According to r2SCAN on HSE06 geometries, the C-K pair (C_Si–K_i) in α-quartz SiO2 (charge 0, spin 1/2, about C1 symmetry, nucleus: O with 1 C at 1.38 Å, 1 Si at 1.64 Å and 1 K at 2.80 Å, 1.38 Å from the atom with the most spin) has a nuclear quadrupole coupling constant of ¹⁷O of -9.07 MHz and an atomic spin population (Voronoi partitioning) of 0.086 electrons.

According to hybrid DFT (HSE06), hydrogen interstitial in melt-quenched amorphous InGaZnO4 (270 K/ps) (168-atom supercell, sample 3, EF at the CBM, referenced to ½H2) (remark: a learned potential made the glass; the activation energy is too high, to judge by measurements) has an E_form,min + E_mig (long-range), charge +1 of 0.23 eV.

At the hybrid DFT (HSE06) level, S at the N position (S_N) in Al1 N1 (q = 0, S = 1/2, approximate Cs symmetry) shows a total spin population on the Al atoms of 0.64 electrons, a total spin population on the N atoms of 0.36 electrons and a total spin population on the S atoms of 0.00 electrons.

At the hybrid DFT (HSE06) level, Pd at the Hf position (Pd_Hf) in Hf1 O4 Zr1 (Cmmm) (remark: a charge may not be stable) shows a PL band width W(300 K) for electron capture by the -1 state of 0.78 eV.

At the DFT (r2SCAN) level, Mo5 Si3 (I4/mcm) (W5Si3 prototype, fully relaxed shear in the (110)[001] slip system) shows a d(Mo–Si) of the most stretched bond at shear strain γ = 17.5% of 2.860 Å, a d(Mo–Si) of the most stretched bond at shear strain γ = 21% of 2.948 Å, a d(Mo–Si) of the most stretched bond at shear strain γ = 24.5% of 3.038 Å, a d(Mo–Si) of the most stretched bond at shear strain γ = 26.3% of 3.083 Å, a d(Mo–Si) of the most stretched bond at shear strain γ = 28% of 3.119 Å and a d(Mo–Si) of the most stretched bond at shear strain γ = 28.9% of 3.144 Å.

According to DFT (r2SCAN), an O atom (bonded to 1 In and 3 Zn; 3.06 Å from the defect) at an O vacancy with one H 4.1 Å away (charge -1; as H on metal; the missing O was bonded to 1 In and 3 Zn; the metals nearest to the vacant site are In at 1.4 Å, Zn at 1.8 Å, Zn at 2.1 Å, Zn at 2.7 Å and Zn at 3.3 Å) in non-crystalline In-Zn oxide of metal composition In:Zn = 1:3 (remark: such values missed their lab check; a learned potential made the glass; it may ionize in a larger cell; metals trap two of the electrons, and in HSE06 such forms are almost never as stable as charge +1) has an oxygen-17 quadrupolar coupling C_Q of -1.41 MHz and an electric-field-gradient (EFG) asymmetry η of 0.47.

At the r2SCAN+rVV10 level, the etch step *InCl2 + HCl(g) → *InCl2-Cl + H (on 1 O) (HCl splitting its H-Cl bond; once the site has reacted with 2 HCl) on bare bixbyite In2O3(111) (1.78 nm² cell) (remark: other bonds change too; the product isn't quite the equation's; the reference surface relaxed to a lower form) shows a ΔZPE_rxn (separated reactants → product) of 0.16 eV.

According to r2SCAN+rVV10//rev-vdW-DF2, the reaction HCHO* → CH2* + O* on Ir(111) precovered with 1.9 (MeCp) per nm² (1.61 nm² cell) (remark: the same calculation in rev-vdW-DF2 missed its lab check on clean surfaces' barriers) has an activation energy (Ea) relative to the adsorbed reactant state of 1.01 eV.

According to harmonic transition-state theory on optB88-vdW//rev-vdW-DF2, the reaction SiH3Cl* → SiH3* + Cl* on Si-terminated PtSi(011) (axes b < a < c) precovered with 3.8 CH3 per nm² (simulation cell of 1.58 nm² in the surface plane) (remark: the same calculation in rev-vdW-DF2 missed its lab check on clean surfaces' barriers) has a log10 of the forward rate coefficient in s⁻¹ at 200 °C of 5.7, a log10 of the forward rate coefficient in s⁻¹ at 300 °C of 6.7, a log10 of the forward rate coefficient in s⁻¹ at 400 °C of 7.5, a log10 of the site-normalized backward rate constant in s⁻¹ at unit coverages, 300 °C of -4.3 and a log10 γ (reaction probability per gas-phase collision with the surface, no blocking by the layer, 300 °C) of -4.5.

At the r2SCAN+rVV10 level, tetragonal (P42/nmc) HfO2 with Lu on 6.25% of the cation sites and compensating vacancies on 1.56% of the O sites (clamped to the polar phase's (111) plane at 0% biaxial strain, in its own lowest orientation, one quasi-random Hf30Lu2O63 cell) (remark: this method missed its lab check) shows an energy relative to the polar orthorhombic Pca2_1 film of 45.8 meV per formula unit.

According to r2SCAN ΔSCF, a C atom (bonded to 5 Ti at 2.02 to 2.09 Å and 1 Al at 2.07 Å; bonded to the added Al; 2.1 Å into the electrode from the electrode's outer plane) at Al on Ti's site (in the electrode's outer plane) in a stack of monoclinic HfO2(001) between Ti3AlC(001) electrodes (remark: atoms' shifts narrowly missed their lab check; one small model of the interface; the stack's own moments are left out) has a ΔEB(C 1s) relative to the same atom in the defect-free system of 0.07 eV.

At the rev-vdW-DF2 level, solid Gd(bipy)(C6H9O2)3 (C6H9O2 has SMILES CCC(=O)C=C(C)[O-]) (P21/c molecular solid, 4 f.u. in each primitive cell, hypothetical packing borrowed from the analogous erbium compound) (remark: this method missed its lab check on differences between like compounds; this functional's sublimation energies depend on the pseudopotentials) shows a static sublimation energy without vibrational contributions of 215.1 kJ/mol, an approximate solid-to-gas enthalpy change at 298 K (static energy change − 2RT) of 210.1 kJ/mol, a cohesive energy of the crystal relative to unrelaxed molecules of 231.2 kJ/mol and a ΔE_intra (crystal conformation → relaxed gas-phase conformation) of -16.1 kJ/mol.

At the r2SCAN + T-matrix and Boltzmann transport level, C on Se's site in zinc-blende ZnSe (F-43m) (charge -2, no free-carrier scattering, 1e20 defects/cm³) (remark: this method missed its lab check on dopants that give free carriers; the defect's scattering is probably a little low) shows a lattice thermal conductivity (T = 300 K, boundary mean free path Λb = 20 nm) of 3.31 W/m-K, a lattice thermal conductivity (T = 300 K, boundary mean free path Λb = 100 nm) of 6.26 W/m-K and a lattice thermal conductivity (T = 300 K, boundary mean free path Λb = 1000 nm) of 10.5 W/m-K.

According to r2SCAN+rVV10, a single Co atom adsorbed on the Pt(111) surface at 1/4 ML I coverage (remark: not checked against measurements; the adatom is metastable, as it's lower once it enters or rearranges the surface; it may sink or react before it hops; the slab's magnetism may be an artefact; the added element's arrangement is assumed) has an activation energy for adatom hopping along the easiest direction of 0.527 eV.

At the HSE06 on r2SCAN+rVV10 geometries level, a parallel bilayer of H-WTe2 on PtS2 in AbC AbA stacking (sites lettered from the bottom, anions in capitals, strained to a common lattice) (remark: not checked against measurements) shows a valence band edge Ev(K) relative to the vacuum above the top surface of -4.987 eV, a fraction of the VBM state localized on layer 1 from the bottom of 1 %, a fraction of the VBM state localized on layer 2 from the bottom of 99 %, an EC − E_vac (vacuum above, CBM at k = Γ + 0.46(M − Γ)) of -4.131 eV, a wavefunction weight on layer 1 from the bottom at the conduction band edge Ec of 93 % and a wavefunction weight on layer 2 from the bottom at the conduction band edge Ec of 7 %.

According to r2SCAN-D4/SMD//B3LYP-D4, Ga–N bond cleavage in Ga(OH)2(H2O)-NHGa(OH)2(H2O) (a cluster model of GaN) by HF together with H3O⁺ in aqueous solution (3 additional explicit water molecules, 1 M preassociated etchant, incoming ligand binds to the metal first) (remark: this method missed its lab check; rough, as its top isn't a saddle; the metal has fewer neighbors than in many solids, so may react far more easily than its film; the metal may hold too few waters; ωB97M-V's barriers on metals are below measured ones; forms with a further bridge, which can be much lower, were left out) has a ΔG‡ at 25 °C (maximum rise in G from the reactants or any prior minimum) of 69.5 kJ/mol and a decadic logarithm of the Eyring–Polanyi rate per bond in s⁻¹ at 25 °C with the pre-formed etchant complex at 1 mol dm⁻³ of 0.6.

According to harmonic transition-state theory on RPBE//rev-vdW-DF2, the reaction HCl* → Cl* + H* on Al/Rh-terminated RhAl(110) precovered with 8.9 O per nm² (1.01 nm² cell) (remark: the surface itself rearranges; an adsorbed state may be short-lived; only a state on top of the layer, and a chemisorbed one may have been missed; the saddle has no imaginary mode on a rigid slab; may include a further rebuilding of the surface) has a log10 of the forward rate coefficient in s⁻¹ at 200 °C of 11.0, a log10 of the forward rate coefficient in s⁻¹ at 300 °C of 11.2 and a log10 of the forward rate coefficient in s⁻¹ at 400 °C of 11.3.

At the harmonic transition-state theory on optB88-vdW//rev-vdW-DF2 level, the reaction SiH3CH3* → CH3* + SiH3* on Ru/Si-terminated CsCl-type RuSi(110) precovered with 2.1 tmm per nm² (0.97 nm² cell, tmm: trimethylenemethane) (remark: the same calculation in rev-vdW-DF2 missed its lab check on clean surfaces' barriers; it may split as it lands; the surface itself rearranges) shows a log10 of the forward rate coefficient in s⁻¹ at 200 °C of -9.6, a log10 of the forward rate coefficient in s⁻¹ at 300 °C of -5.7 and a log10 of the forward rate coefficient in s⁻¹ at 400 °C of -3.0.

According to RPBE + harmonic transition-state theory on rescaled r2SCAN geometries and vibrations, B migration by the interstitial mechanism in Ta2N (P-31m) (at rest B takes a site of N and pushes that atom out, in the slowest direction, along [001]) (remark: not checked against measurements; the lowest interstitial has a host atom off its site, which may take a high barrier to reach; in the undisturbed crystal it would dissolve less, bind to vacancies more strongly and perhaps move faster; reaching this path from the most stable site may cost more) has a log10 of the diffusion coefficient in m²/s at 100 °C of -51.4, a log10 of the diffusion coefficient in m²/s at 400 °C of -31.1, a log10 of the diffusion coefficient in m²/s at 800 °C of -21.7, an effective activation energy of diffusivity, −kB d(ln D)/d(1/T), at 400 °C of 3.37 eV and a log10 of the diffusion pre-exponential factor D0 (m²/s) at 400 °C of -5.8.

At the rev-vdW-DF2//r2SCAN+rVV10 level, the etch step (*O)Si(OH)3 + H2O(g) → *OH + Si(OH)4(g) (H2O breaking the last Si-O back bond, with a neighbouring group of the surface as the proton's relay; once the site has reacted with 2 H2O) on a-Si2N2O with coverages of 1.7 nm⁻² for NH2, 3.4 nm⁻² for OH and 3.4 nm⁻² for NH (at the silicon atom originally bound to oxygen at 1.62, 1.63, 1.63 and 1.68 Å, with the 1.68 Å bond being cleaved, 1.18 nm² slab model) (remark: not checked against measurements; one patch of a glass that a learned potential made; one site of one small amorphous model; the surface is metastable, as it has a lower form) shows an energy of adsorption before reaction (negative = favourable) of -0.67 eV.

According to TASK on r2SCAN geometries, antimony-doped rutile GeO2 (P42/mnm), 6.25% Ge-site substitution, 2.2×10²¹ cm⁻³ (neutral dopants in a periodic supercell, undoped r2SCAN lattice parameters, without SOC) (remark: the same calculation in HSE06 missed its lab check) has an optical effective mass along the c axis (undoped host, rigid bands, same electron concentration) of 0.505 m₀ and an optical effective mass perpendicular to the c axis (undoped host, rigid bands, same electron concentration) of 0.595 m₀.

According to transition-state theory on rev-vdW-DF2//r2SCAN+rVV10, the reaction Ga(CH3)3(g) + H* → Ga(CH3)2* + CH4(g) (exchange with a surface group; the molecule's C atom bonds to the surface group's H atom, and the rest of the molecule stays on the surface) at a surface N adatom on H-covered 2×2 InN(0001) with adsorbed N adatoms (1.30 nm² slab cell) (remark: not checked against measurements) has a log10(rate/s⁻¹) per free site from the gas at 1 Torr, 400 °C of 2.2, a log10(rate/s⁻¹) per free site from the gas at 1 Torr, 550 °C of 2.0, a log10(rate/s⁻¹) per free site from the gas at 1 Torr, 700 °C of 1.9, a log k (base 10, s⁻¹) relative to an intermediate as the starting state, T = 400 °C of 1.4, a log k (base 10, s⁻¹) relative to an intermediate as the starting state, T = 550 °C of 3.6 and a log k (base 10, s⁻¹) relative to an intermediate as the starting state, T = 700 °C of 5.1.

According to r2SCAN-D4/SMD//B3LYP-D4 with no outer waters, the aqueous conversion of [Cr(C6H6O7)(H2O)4]⁺ (octahedral, quartet, ligand bound by 1 alcohol O and 1 carboxyl O, protonated at carboxyl O ×2) to [Cr(C6H6O7)(H2O)3]⁺ (octahedral, quartet, ligand bound by 1 alcohol OH and 2 carboxyl O, protonated at carboxyl O and coordinated alcohol O) (balanced by liquid water; ligand, in any protonation state: citrate) (remark: not checked against measurements) has a ΔG°(25 °C) of -10.7 kJ/mol.

According to PBEsol on HSE06 geometries, Cu on B's site in BN (F-43m) (charge -1, spin 1/2, about Cs symmetry, nucleus: N with 3 B at 1.49 to 1.51 Å and 1 Cu at 1.82 Å, 1.82 Å from the atom with the most spin) has a ¹⁴N isotropic hyperfine coupling constant of 3.31 MHz, a nitrogen-14 anisotropic hyperfine parameter (A∥ − a)/2 of 5.10 MHz, a quadrupolar coupling constant CQ for nitrogen-14 of -1.56 MHz and an atomic spin population (Voronoi partitioning) of 0.083 electrons.

At the LAK on r2SCAN geometries level, bulk ZnO (P63mc) in which vanadium occupies 2.78% of the zinc positions (impurity density 1.2×10²¹ cm⁻³) (neutral dopants in a periodic supercell, undoped r2SCAN lattice parameters, without SOC) (remark: the same calculation in HSE06 missed its lab check) shows an EF − E_VBM of 2.648 eV, an increase in the optical gap ΔEg,opt of 1.318 eV, a m*e,opt of 0.480 m₀ and an unscreened free-carrier plasma energy of 1.84 eV.

At the r2SCAN with semicore states level, an O atom (bonded to 4 In at 2.12 to 2.26 Å) in amorphous In-Zn oxide (In:Zn = 5:1) (defect-free, quenched sample 4) (remark: such values missed their lab check; a learned potential made the glass) shows an oxygen-17 quadrupolar coupling C_Q of 2.09 MHz.

According to ωB97M-V//r2SCAN+rVV10, aniline adsorbed on 4H-SiC(000-1), with one H on each top C atom (undissociated, 1.02 molecules/nm²) (remark: not checked against measurements) has an adsorption energy E_ads (negative = exothermic) of -0.62 eV.

According to optB88-vdW//rev-vdW-DF2, Al(CH3)3Cl* dissociation to Al(CH3)3* + Cl* on the (110) face of Al-terminated D0₂₃ (ZrAl3-type) ZrAl3 (remark: the same calculation in rev-vdW-DF2 missed its lab check) has an activation energy (Ea) relative to the adsorbed reactant state of 0.53 eV.

At the r2SCAN with semicore states level, an O atom (bonded to 2 Ga and 1 Zn at 1.86 to 2.04 Å) in non-crystalline Ga-Zn oxide of metal composition Ga:Zn = 1:5 (quenched, defect-free, sample ID 6) (remark: such values missed their lab check; a learned potential made the glass) shows an oxygen-17 quadrupolar coupling C_Q of 4.31 MHz.

At the rev-vdW-DF2 level, an ordered monolayer of the thiol C18H38S (R-SH → RS* + ½ H2, R = octadecyl) on bare Ti(0001) surface (grafting density 3.85 molecules/nm², 2 per simulation cell) (remark: this kind of calculation missed its lab check; r2SCAN+rVV10's magnetism here may be an artefact; without spin, though the layer may be magnetic) shows a SAM thickness (uncoated surface's top atom to molecules' top atom, H atoms excluded) of 16.9 Å.

At the rev-vdW-DF2//r2SCAN+rVV10 level, the removal of one surface atom as AuI3(g) on initially bare Au(100), after adsorbing 8.9 I per nm² (1.34 nm² cell) (remark: not checked against measurements; a rebuilt layer, which a real surface needn't reach; an upper bound) shows an energy of removal at the most favourable site found, using surface ligands where any are needed of 1.75 eV.

According to r2SCAN ΔSCF, the F-Zn pair (F_O–Zn_Al) in alpha-Al2O3 (charge -2, atom: F with 3 Al at 1.77 to 2.29 Å, 3 O at 2.16 to 2.29 Å and 1 Zn at 2.17 Å, part of the defect) (remark: such values missed their lab check, which had only other elements) has a F 1s binding energy minus that of fluorine substituting for oxygen in charge state +1 of -4.58 eV, an initial-state contribution to the F 1s core-level shift relative to substitutional F on the O site in charge state +1 of -4.29 eV and a final-state screening term in ΔEB(F 1s) relative to F_O(q = +1) of -0.29 eV.